Simulation summary

With PBEsol ΔSCF on r2SCAN+rVV10 geometries, we obtain for an N atom (in C7H11HfN; bonded to 2 C and Hf; accepting an H bond from O) of the adsorbed product of the step O-H* + O-Hf(C5H5)(NMe2)2* → (O)2Hf(C5H5)(NMe2)* + HNMe2 (earlier: HfCp(NMe2)3 binds at O-H and loses NMe2 as HNMe2) on non-crystalline SiO$_2$ carrying 4.1 OH per nm² of surface (areal coverage of 0.69 per square nanometer) (remark: not checked against measurements; one small patch, and a learned potential made the glass; the surface is metastable, as it has a lower form; the product may have lower forms) a N 1s core-level shift relative to N bonded to 2 C and one Hf in gas-phase CpHf(NMe2)3 of 0.85 eV.